With DFT (r2SCAN), we obtain for K2NiF4-type Sr2MnO4 (+1% uniaxial strain along [110]) a net magnetic moment μ of 0.00 μB per atom.
Calculations on GeZnSSe (P-6m2) with rev-vdW-DF2 yield a lattice parameter a of 3.814 Å, a unit-cell parameter c of 16.93 Å, a crystal density of 3.877 g/cc, an average nearest-neighbor distance of 2.417 Å, a min. Zn–1NN distance of 2.228 Å and a longest Zn bond length in the first coordination shell of 2.228 Å.
Calculations on Ta3WS8 (Imm2) (+2.4% biaxial strain in the (010) plane) with PBE+D3(BJ) yield an energy relative to the unstrained structure of 17.00 meV atom⁻¹ and a ⟨σ∥⟩ (tension positive) of 6.072 GPa.
With DFT-PBE, we obtain for TaGe (P6_3/mmc) (remark: doubtful) an average DOS within approximately ±0.2 eV of the Fermi level of 0.505 states/eV per atom.
With MACE-MPA-0 (machine-learned potential), we obtain for Bi2RuScO6 (R3) (remark: without LO-TO splitting) a highest Γ-point phonon frequency of 574 cm-1.
With PET-OMAD-S (machine-learned potential), we obtain for NbWAsP3 (Cm) (at 8 GPa) a V/N of 14.9 Å³/atom.
With DFT (r2SCAN), we obtain for ZnAl2Se4 (Aem2) (remark: doubtful: it includes the strain energy of another functional's geometry) a formation energy of -0.97 eV/atom.
Calculations on ZrTi2N3 (Fmmm) with PET-OMat-S (machine-learned potential) yield a V/N of 10.6 Å³/atom.
With PBE+D4, we obtain for KLi6BiO6 (R-3m) (+1% uniaxial strain along [1-100]) an average electron effective mass of 0.49 m0.
Calculations on MgPb2S2Se (P3m1) with SevenNet-l3i5 (machine-learned potential) yield a V/N of 32.4 Å³/atom.
Calculations on HgZnS2 (P3m1) with hybrid DFT (HSE06) yield a calculated smallest direct gap of 0.912 eV.
Calculations on GeSi2O6 (C2) (+1% uniaxial strain along [100]) with HSE06@PBE yield a calculated electronic band gap of 6.45 eV.